Computed values

r²SCAN run on monoclinic GaAgSr (C2/m) finished: electric field gradient Vzz at Sr = 1.64 ×10²¹ V/m², electric field gradient asymmetry η at the strontium nucleus = 0.21, magnitude of CQ(Sr) = 12.1 MHz, frequency of the uppermost Sr NQR line = 2.01 MHz, electric field gradient Vzz at Ag = -8.26 ×10²¹ V/m², electric field gradient asymmetry η at the silver nucleus = 0.46
r²SCAN run on ZrFe6Ge6 (Immm) finished: electric field gradient Vzz at Zr = -3.99 ×10²¹ V/m², electric field gradient asymmetry η at the zirconium nucleus = 0.18, magnitude of CQ(Zr) = 17.0 MHz, frequency of the uppermost Zr NQR line = 5.06 MHz
r²SCAN run on rhombohedral Zn17CaBa (R3m) finished: electric field gradient Vzz at Ca = -0.12 ×10²¹ V/m², electric field gradient asymmetry η at the calcium nucleus = 0.00, magnitude of CQ(Ca) = 0.118 MHz, frequency of the uppermost Ca NQR line = 0.025 MHz
r²SCAN+rVV10 run on triclinic C24H28N2 (P-1) finished: electric field gradient Vzz at N = -13.4 ×10²¹ V/m², electric field gradient asymmetry η at the nitrogen nucleus = 0.04, magnitude of CQ(N) = 6.63 MHz, frequency of the uppermost N NQR line = 5.04 MHz
r²SCAN run on tetragonal In5PtSr (P4/mmm) finished: electric field gradient Vzz at Sr = 1.27 ×10²¹ V/m², electric field gradient asymmetry η at the strontium nucleus = 0.00, magnitude of CQ(Sr) = 9.38 MHz, frequency of the uppermost Sr NQR line = 1.56 MHz
r²SCAN run on monoclinic AlGaMg2 (C2/m) finished: electric field gradient Vzz at Ga = -3.14 ×10²¹ V/m², electric field gradient asymmetry η at the gallium nucleus = 0.38, magnitude of CQ(Ga) = 13.0 MHz, frequency of the uppermost Ga NQR line = 6.64 MHz, electric field gradient Vzz at Al = -0.46 ×10²¹ V/m², electric field gradient asymmetry η at the aluminum nucleus = 0.14
r²SCAN run on monoclinic ZnSbF5 (Cc) finished: electric field gradient Vzz at Zn = 3.94 ×10²¹ V/m², electric field gradient asymmetry η at the zinc nucleus = 0.98, magnitude of CQ(Zn) = 11.6 MHz, frequency of the uppermost Zn NQR line = 3.08 MHz, electric field gradient Vzz at Sb = -26.3 ×10²¹ V/m², electric field gradient asymmetry η at the antimony nucleus = 0.13
r²SCAN run on tetragonal Al2NaRbSi2 (P4mm) finished: electric field gradient Vzz at Rb = -1.57 ×10²¹ V/m², electric field gradient asymmetry η at the rubidium nucleus = 0.00, magnitude of CQ(Rb) = 5.07 MHz, frequency of the uppermost Rb NQR line = 2.54 MHz, electric field gradient Vzz at Na = 1.32 ×10²¹ V/m², electric field gradient asymmetry η at the sodium nucleus = 0.00
r²SCAN+rVV10 run on orthorhombic K4FrI5 (Immm) finished: electric field gradient Vzz at Fr = 11.5 ×10²¹ V/m², electric field gradient asymmetry η at the francium nucleus = 0.62
r²SCAN run on tetragonal PdBa2O4 (I4/mmm) finished: electric field gradient Vzz at Ba = -1.56 ×10²¹ V/m², electric field gradient asymmetry η at the barium nucleus = 0.00, magnitude of CQ(Ba) = 8.93 MHz, frequency of the uppermost Ba NQR line = 4.46 MHz
r²SCAN run on MoP2O6(P2O7) (P212121) finished: electric field gradient Vzz at Mo = -3.18 ×10²¹ V/m², electric field gradient asymmetry η at the molybdenum nucleus = 0.59, magnitude of CQ(Mo) = 1.69 MHz, frequency of the uppermost Mo NQR line = 0.479 MHz
r²SCAN run on orthorhombic GaAu5La6 (Immm) finished: electric field gradient Vzz at Ga = 2.33 ×10²¹ V/m², electric field gradient asymmetry η at the gallium nucleus = 0.53, magnitude of CQ(Ga) = 9.64 MHz, frequency of the uppermost Ga NQR line = 5.04 MHz
r²SCAN run on tetragonal PdGd2BaO5 (P4/mbm) finished: electric field gradient Vzz at Ba = -7.37 ×10²¹ V/m², electric field gradient asymmetry η at the barium nucleus = 0.00, magnitude of CQ(Ba) = 42.0 MHz, frequency of the uppermost Ba NQR line = 21.0 MHz, electric field gradient Vzz at Gd = 10.2 ×10²¹ V/m², electric field gradient asymmetry η at the gadolinium nucleus = 0.12
r²SCAN run on hemimorphite (Zn4Si2O7(OH)2·H2O) finished: electric field gradient Vzz at Zn = -2.27 ×10²¹ V/m², electric field gradient asymmetry η at the zinc nucleus = 0.47, magnitude of CQ(Zn) = 6.69 MHz, frequency of the uppermost Zn NQR line = 1.93 MHz, electric field gradient Vzz at Si = 1.37 ×10²¹ V/m², electric field gradient asymmetry η at the silicon nucleus = 0.01
r²SCAN run on orthorhombic Al5Pd6Hf (Immm) finished: electric field gradient Vzz at Hf = -3.96 ×10²¹ V/m², electric field gradient asymmetry η at the hafnium nucleus = 0.68, magnitude of CQ(Hf) = 323 MHz, frequency of the uppermost Hf NQR line = 65.8 MHz
r²SCAN+U run on TlCeCu2Cl8 (Cmmm) finished: electric field gradient Vzz at Tl = -7.94 ×10²¹ V/m², electric field gradient asymmetry η at the thallium nucleus = 0.08, electric field gradient Vzz at Cu = -12.5 ×10²¹ V/m², electric field gradient asymmetry η at the copper nucleus = 0.01, magnitude of CQ(Cu) = 66.7 MHz, frequency of the uppermost Cu NQR line = 33.3 MHz
r²SCAN+rVV10 run on TiF4 (P21/c) finished: electric field gradient Vzz at Ti = -2.42 ×10²¹ V/m², electric field gradient asymmetry η at the titanium nucleus = 0.40, magnitude of CQ(Ti) = 14.4 MHz, frequency of the uppermost Ti NQR line = 3.04 MHz
r²SCAN+U run on monoclinic U2YBa3O9 (Cm) finished: electric field gradient Vzz at Y = -1.92 ×10²¹ V/m², electric field gradient asymmetry η at the yttrium nucleus = 0.71
r²SCAN+rVV10 run on tetragonal TlAc2CaN (P4/mmm) finished: electric field gradient Vzz at Tl = -2.00 ×10²¹ V/m², electric field gradient asymmetry η at the thallium nucleus = 0.00, electric field gradient Vzz at N = 1.92 ×10²¹ V/m², electric field gradient asymmetry η at the nitrogen nucleus = 0.00, magnitude of CQ(N) = 0.949 MHz, frequency of the uppermost N NQR line = 0.712 MHz
r²SCAN run on MgZr3Mn2 (P4/mmm) finished: electric field gradient Vzz at Mg = -1.53 ×10²¹ V/m², electric field gradient asymmetry η at the magnesium nucleus = 0.00, magnitude of CQ(Mg) = 7.37 MHz, frequency of the uppermost Mg NQR line = 2.21 MHz, electric field gradient Vzz at Mn = -2.12 ×10²¹ V/m², electric field gradient asymmetry η at the manganese nucleus = 0.00
r²SCAN run on hexagonal YHSe (P-6m2) finished: electric field gradient Vzz at Se = 4.75 ×10²¹ V/m², electric field gradient asymmetry η at the selenium nucleus = 0.00
r²SCAN run on tetragonal Zn3RhLa2Ge4 (P-4m2) finished: electric field gradient Vzz at La = -2.15 ×10²¹ V/m², electric field gradient asymmetry η at the lanthanum nucleus = 0.11, magnitude of CQ(La) = 10.7 MHz, frequency of the uppermost La NQR line = 2.29 MHz
r²SCAN run on hexagonal Mg3Y4 (P6/mmm) finished: electric field gradient Vzz at Mg = 0.91 ×10²¹ V/m², electric field gradient asymmetry η at the magnesium nucleus = 0.51, magnitude of CQ(Mg) = 4.38 MHz, frequency of the uppermost Mg NQR line = 1.26 MHz
r²SCAN run on orthorhombic Ga2PtBa (Cmcm) finished: electric field gradient Vzz at Ba = -14.0 ×10²¹ V/m², electric field gradient asymmetry η at the barium nucleus = 0.93, magnitude of CQ(Ba) = 79.9 MHz, frequency of the uppermost Ba NQR line = 45.3 MHz, electric field gradient Vzz at Ga = 6.87 ×10²¹ V/m², electric field gradient asymmetry η at the gallium nucleus = 0.06